DFT results

- TiN(001)/a-HfO$_{2}$/TiN(001) (+5.2 O/nm²), O atom (bonded to 4 Hf at 2.19 to 2.32 Å; 3.4 Å from the defect's centre; 4.9 Å into the amorphous HfO2 from the electrode's outer plane) at N on O's site (2.1 Å into the amorphous HfO2 from the electrode's outer plane) in a stack: LAK ΔSCF on r2SCAN geometries (remark: atoms' shifts narrowly missed their lab check; one small model of the interface; the stack has a lower, rebuilt form) defect-induced shift in the O 1s binding energy of the same atom -0.16 eV
- 3-layer stack of WSi2N4 in AbBcBbA BcCaCcB CaAbAaC stacking, sites lettered from the bottom, anions in capitals: HSE06 on r2SCAN+rVV10 geometries (remark: not checked against measurements) fraction of the CBM state localized on layer 2 from the bottom 0.00 %, fraction of the CBM state localized on layer 3 from the bottom 100 %
- non-crystalline In–Ga–Zn oxide with [In]:[Ga]:[Zn] = 4:2:3, O atom (bonded to 2 In and 2 Ga at 1.87 to 2.47 Å), defect-free, quenched sample 3: r2SCAN with semicore states (remark: such values missed their lab check; a learned potential made the glass) electric quadrupole coupling constant C_Q of the O-17 nucleus -2.71 MHz
- IrAl (Pm$\bar{3}$m), freestanding 0.64-nm-thick (110)-oriented thin film, 3 atomic layers, with 7.9 F atoms/nm² adsorbed in an ordered layer on the top face: r2SCAN (remark: this method missed its lab check on elements' work functions) mean work function φ (upper and lower surfaces) 5.65 eV
- an isolated pair of neutral S and Re atoms, lowest electronic state found, spin-unrestricted: scalar-relativistic MP2 (remark: unlike r2SCAN's) net number of unpaired electrons at 1.8 Å 1
- polar Pca2₁ phase of Hf$_{0.5}$Zr$_{0.5}$O$_{2}$ with 18.8 cat.% Ga and compensating vacancies on 4.69% of O sites, stress-free, one quasi-random Hf13Zr13Ga6O61 cell: HSE06 (remark: not checked against measurements) bulk modulus (Voigt–Reuss–Hill average) 162 GPa, Hill-averaged shear modulus 77 GPa
- dissociative electron ionisation of an isolated WFCl$_{5}$ molecule giving neutral WFCl$_{4}$, Cl⁺ and 2 outgoing electrons: ωB97M-V//ωB97X-D3(BJ) (remark: not checked against measurements) thermodynamic threshold (T = 0 K) 14.97 eV
- corundum (Al$_{2}$O$_{3}$), Cu in an interstitial position ($\mathrm{Cu_{i}}$), charge +2, spin 1/2, about Ci symmetry, nucleus: O with 4 Al at 1.89 to 2.08 Å and 1 Cu at 2.06 Å, 2.06 Å from the atom with the most spin, mean of 2 alike: HSE06 oxygen-17 hyperfine interaction tensor eigenvalue closest to zero 2.86 MHz, ¹⁷O HFC principal value A$_{ii}$ (second largest in magnitude) 4.58 MHz, ¹⁷O principal hyperfine coupling constant (largest in magnitude) 4.77 MHz, core-polarisation term of the isotropic ¹⁷O HFCC -0.44 MHz
- gaseous IrO2F, name: fluorodioxoiridium: ωB97M-V//ωB97X-D3(BJ) (remark: not checked against measurements; unsure, as CCSD(T) disagrees) EA_vert 2.46 eV
- AlN(0001), with NH2 on three in four of the top Al atoms and NH3 on the rest, reaction N-H* + RuCpEt(CO)2 → N-Ru(C5H5)(CO)2* + C2H6 (RuCpEt(CO)2 = dicarbonyl(cyclopentadienyl)(ethyl)ruthenium), 1.00 nm² cell, gas at 10 Pa: transition-state theory on optB88-vdW//r2SCAN+rVV10 (remark: r2SCAN+rVV10 missed its lab check on sticking probabilities; a lower path may exist; the polar slab has an unscreened field; with estimated vibrations) log10 of the rate constant from the adsorbed state in s⁻¹ at 250 °C -12.4
- Cp–SiH$_{2}$ bond scission in adsorbed cyclo[CH(SiH$_{2}$)CHCHCHCH] on Ni-terminated δ-Ni$_{2}$Si(100) (both fragments adsorbed, axes b < a < c): RPBE//rev-vdW-DF2 (remark: no saddle, as the path falls straight to the products) energy barrier of the proposed pathway from the adsorbed reactant 0.62 eV
- Zn in place of one Mo atom 2.5 Å below the Mo(111) surface: RPBE on rescaled rev-vdW-DF2 geometries (remark: the same calculation in rev-vdW-DF2 missed its lab check on pure metals) ΔE$_{sub}$ (Zn from Zn(s), Mo to Mo(s)) 0.96 eV, E$_{seg}$ (vs. equivalent site 5.2 Å deep, negative when this site is preferred) 0.00 eV
- near-interface oxygen vacancy in a-Al$_{2}$O$_{3}$/a-SiO$_{2}$, 5.2 Å into the amorphous Al2O3 from interface 1, at a site bonded to 4 Al: HISS (remark: one site in one model; the glass itself may hold the carrier; not converged with the cell's size; the same calculation in HSE06 missed its lab check) 0/-2 CTL referenced to the VBM of amorphous Al$_{2}$O$_{3}$ 5.86 eV
- CH2CO adsorbed on Si-terminated CoSi2(111): optB88-vdW//rev-vdW-DF2 (remark: the same calculation in rev-vdW-DF2 missed its lab check on binding energies) harmonic ΔG$_{ads}$ at 200 °C, 10 Pa -0.23 eV, harmonic ΔG$_{ads}$ at 300 °C, 10 Pa 0.05 eV, harmonic ΔG$_{ads}$ at 400 °C, 10 Pa 0.33 eV
- D022-TiGa3 (I4/mmm), r2SCAN structure: HSE06 + Boltzmann transport with a constant relaxation time (remark: the same calculation in r2SCAN missed its lab check on Hall coefficients for a constant mean free path; a component's sign depends on the scattering that is assumed) ordinary R$_{H}$ at 295 K (H ∥ a, low-field limit, negative if electron-like) -0.550 ×10⁻¹⁰ m³/C, low-field ordinary R$_{H}$ (295 K, H ∥ c) 1.08 ×10⁻¹⁰ m³/C, ordinary Hall effect (OHE) coefficient averaged over orientations at 295 K (weak field, negative for electrons) -0.007 ×10⁻¹⁰ m³/C
- gas-phase reaction BiH2(NiPr2) → BiH2(NHiPr) + propene: ωB97M(2)//PBE0-D3(BJ) (remark: not checked against measurements) ΔH$_{rxn}$ at 298 K 65.1 kJ/mol
- amorphous TiO2 with 4.1 OH per nm², reaction O-[C4H12NSi]* + MoO2Cl2 → O-MoOCl2(O[C4H12NSi])* at a full inhibitor layer of bis(dimethylamino)dimethylsilane (bound by SiMe2(NMe2)2 + H* → SiC4H12N* + C2H7N; 2.0 per nm²), 1.46 nm² cell, gas at 10 Pa: transition-state theory on HSE06-D3(BJ)//r2SCAN+rVV10 (remark: not checked against measurements; one patch of a glass that a learned potential made; with estimated vibrations) log10 of the rate constant from the adsorbed state in s⁻¹ at 400 °C 4.3
- antipolar orthorhombic (Pbca) ZrO2 with Ge on 6.25% of the cation sites, clamped to the polar phase's (111) plane at -1% biaxial strain, in its own lowest orientation, one quasi-random Zr30Ge2O64 cell: PBEsol (remark: not checked against measurements) ΔE vs. polar Pca21 film 4.5 meV per formula unit
- PO on the Ru/Si-terminated CsCl-type RuSi(110) surface: rev-vdW-DF2 net Bader charge of the adsorbate -0.86 e, work function shift on adsorption at 1 adsorbate per 0.97 nm² 0.23 eV, highest unscaled harmonic adsorbate frequency ω$_{max}$ 698 cm-1
- adsorbed CH$_{3}$NH on the silicon-terminated (210) surface of TiSi (indexed with b < c < a): optB88-vdW//rev-vdW-DF2 (remark: the same calculation in rev-vdW-DF2 missed its lab check) formation energy E$_{f}$ with respect to gaseous CH$_{4}$, NH$_{3}$ and H$_{2}$ 0.09 eV
- alpha-quartz SiO$_{2}$, Zn in an interstitial position ($\mathrm{Zn_{i}}$), with the pure elements as reservoirs: HSE06 (remark: a lower state may be missing; not checked against measurements) defect formation enthalpy with the Fermi energy at midgap 2.67 eV, ground-state defect charge for E$_{F}$ − E$_{V}$ = E$_{g}$/2 2 e, formation energy at the VBM for charge state +2 -5.14 eV, formation energy at the VBM for charge state +1 -0.46 eV, formation energy at the VBM for charge state 0 4.31 eV, formation energy at the VBM for charge state -2 18.22 eV
- gas-phase dissociative ionization e⁻ + InMe3(OH2) → InMe2(OH2) + CH3⁺ + 2 e⁻: ωB97M-V//ωB97X-D3(BJ) (remark: not checked against measurements) thermodynamic threshold (T = 0 K) 12.57 eV
- Zn$_{0.67}$Mg$_{0.33}$O:Ti with compensating cation vacancies, layered hexagonal with the layers fixed flat, cation-site fractions 2.08% Ti and 2.08% vacant, stress-free, one quasi-random Zn30Mg16TiO48 cell: HSE06 on r2SCAN+rVV10 geometries (remark: this method missed its lab check) computed energy band gap (counting any defect levels) 3.14 eV
- clean Si-terminated MoSi$_{2}$(101) surface (C11b), cut with its top layer 0.99 Å above the next (Mo) layer, primitive surface cell: r2SCAN + Boltzmann transport (remark: this method missed its lab check on pure metals) diffuse scattering fraction 1 - p (0 for specular scattering) 0.544, one surface's contribution to (ρ − ρ$_{0}$)d in a thick film, averaged over all current directions 62.16 μΩ cm nm, resistivity size-effect coefficient per surface, Δρ × t, thick-film limit, transport along [010] 3.32 μΩ cm nm, resistivity size-effect coefficient per surface, Δρ × t, thick-film limit, transport along [10$\bar{1}$] 121.90 μΩ cm nm, 1 - p, unrelaxed (0 for a specular surface) 0.550, surface-scattering contribution to the resistivity–thickness product per surface, thick-film limit, for fully diffuse scattering (p = 0) 114.29 μΩ cm nm